| Compound | Symmetry | Case | Method | Result |
|---|---|---|---|---|
| cubic W3Ti | Fm-3m | - | GGA-PBEsol | Fermi-surface average of v_F 5.909 10⁵ m/s; direction-averaged ω_p 7.591 eV; direction-averaged ρλ 6.238 10⁻¹⁶ Ω m² |
| cubic PtAg3 | Pm-3m | under 2 GPa pressure | LDA | Fermi-surface average of v_F 8.070 10⁵ m/s |